Calculated properties

| compound | symmetry | theory | remark | result | observed |
|---|---|---|---|---|---|
| MgZnAl | Cmcm | DFT (r2SCAN) | - | ρ 3.624 g/cm^3; mean nearest-neighbour distance 2.684 Å; a 4.102 Å; lattice parameter b 9.675 Å; cell parameter along the c axis 5.388 Å; mean Zn-site bond distance (CN = 11) 2.849 Å | - |
| TiMnGa | I4mm | DFT (PBEsol) | without LO-TO splitting | highest-frequency Γ mode without LO–TO splitting 327 1/cm | - |
| Mg₂GaSbN₄ | Pmn2₁ | DFT (PBEsol) | - | Debye temperature (elastic) 534.0 K | - |
| Ca₂RhNiGe₂ | P4̄m2 | AM05 | - | DOS within ~0.2 eV of EF 0.886 states/eV per atom | - |
| barium oxide | P6₃/mmc | vdW-DF2 | - | calculated band gap 1.91 eV | BaO (Fm-3m): band gap = 3.9 eV |
| Fr₅CuO₂Po | P4/mmm | hybrid DFT (HSE06) | - | calculated smallest valence-to-conduction band gap at the same k-point 1.314 eV | - |
| Ba₂CuZnAl₂ | P6̄m2 | DFT (r2SCAN) | doubtful | phonon resistivity ρph parallel to c at T = 300 K 316.4 micro-ohm cm | - |
| KBC | P6₃/mmc | DFT (PBEsol) | - | average volume per atom 11.3 Å³ per atom | - |
| Ga₃P₂Sb | I4̄m2 | DFT (r2SCAN) | doubtful: the differences between the cells may be largely numerical noise or rounding | lowest optical-branch frequency at the BZ center (negative for an imaginary mode) 70.78 1/cm | - |
| GeSi3 | R-3 | DFT (r2SCAN) | - | DOS within ~0.2 eV of EF 0.069 states/eV per atom | - |
| anatase-type zirconium dioxide | - | AM05 | doubtful: it includes the strain energy of another functional's geometry | total-energy difference E − E_P21/c 29.33 meV/atom | - |
| Cd₄ZnS₃Te₂ | R3m | Stillinger-Weber (force field) | - | C44 25.94 GPa; isotropic Poisson ratio (VRH) 0.299; polycrystalline longitudinal sound velocity 4.285 km/s; polycrystalline transverse sound velocity 2.295 km/s; Debye temperature (elastic) 254.9 K | - |